HfZr2TiO8 (C222, no. 21), +1.5% (010) biaxial strain | PBEsol | low-frequency dielectric constant 28
Mg2ZnO3 (I4/mmm) | PBEsol | low-frequency dielectric constant 14
SnSiO4 (F-43m) | PBEsol | low-frequency dielectric constant 4
MgZn5S6 (P3m1, no. 156) | PBEsol | low-frequency dielectric constant 9
ScHOSe (P21/m, no. 11) | PBEsol | low-frequency dielectric constant 18
InGaB2N4 (P3m1, no. 156) | r²SCAN (remark: doubtful) | low-frequency dielectric constant 15
SrSnHf2O6 (R3, no. 146) | PBEsol | low-frequency dielectric constant 17
NaBeAs (P63/mmc, no. 194), -1% (10-10) biaxial strain | PBEsol | low-frequency dielectric constant 12
RbCN (Pmmn, no. 59) | LDA | low-frequency dielectric constant 4
wurtzite lithium bromide, under an applied pressure of 4.5 GPa | PBEsol | low-frequency dielectric constant 4 [experimental value: LiBr (Fm-3m) at ambient pressure: static permittivity 13.2 (table mostly at 300 K)]
Li6TeO6 (R-3) | r²SCAN | low-frequency dielectric constant 11
Cs3Cl2Br (P-6m2, no. 187) | PBEsol | low-frequency dielectric constant 6